Computed values

Within PBEsol+SOC, SmInTe2 [R-3m] is found to have a near-Fermi-level density of states (DOS, window half-width ≈ 0.4 eV) of 2.141 states/eV per atom, a maximum site-projected spin moment of 5.353 μ_B and a maximum on-site orbital magnetic moment (absolute value) of 2.077 μ_B.

IrSn₂ [Fm3̄m, No. 225] was studied in AM05, where its reflectivity R(λ = 589 nm) equals 50.92 %, its index of refraction at 589 nm equals 2.389, its imaginary part of the refractive index at 589 nm equals 2.826, its index of refraction at 193 nm equals 1.306 and its imaginary part of the refractive index at 193 nm equals 2.580.

Within WC, MgCoNiIn [F-43m] is found to have a near-Fermi-level density of states (DOS, window half-width ≈ 0.4 eV) of 0.662 states/eV per atom and a maximum site-projected spin moment of 0.082 μ_B.

CrFeIr₂ [Pmm2, No. 25] (superlattice period 1 + 1) was studied in optB88-vdW (remark: doubtful: it includes the strain energy of another functional's geometry), where its ΔHf equals -0.17 eV/atom.

Within PBEsol+DMFT, Pd₃Sc₂Y [P4/mmm, No. 123] is found to have a max. long-lived d moment (PM state) of 0.024 μ_B, a max. instantaneous d moment of 0.745 μ_B and a m*/m_band of 1.006.

CeO₄Sn [P4/mmm, No. 123] (superlattice period 1 + 1) was studied in MACE-MPA-0 (machine-learned potential), where its volume equals 12.6 Å³ per atom.

Within PBEsol, Ta5V5Cu2 [Pmmm] (1 + 1 superlattice) is found to have a ΔHf of 0.13 eV/atom.

Within PBEsol+DMFT, CuNi₃ [C2/m, No. 12] is found to have a max. long-lived d moment (PM state) of 0.315 μ_B, a max. instantaneous d moment of 1.023 μ_B and a m*/m_band of 2.200.

Within LDA, CrTi₁₀V [P6̄2m, No. 189] (superlattice period 1 + 1) is found to have a near-Fermi-level density of states (DOS, window half-width ≈ 0.4 eV) of 1.579 states/eV per atom, an electron spin polarization in an energy window around EF of 7.63 % and a maximum site-projected spin moment of 1.813 μ_B.

AlMg₂Y₃ [P3̄m1, No. 164] was studied in HSE06, where its near-Fermi-level density of states (DOS, window half-width ≈ 0.4 eV) equals 0.655 states/eV per atom.

TaS2 [R-3m] was studied in MS-B86bl, where its near-Fermi-level density of states (DOS, window half-width ≈ 0.4 eV) equals 0.455 states/eV per atom.

Within TASK, Ni₃Pt [P6₃/mmc, No. 194] is found to have a theoretical electronic band gap of 0.00 eV.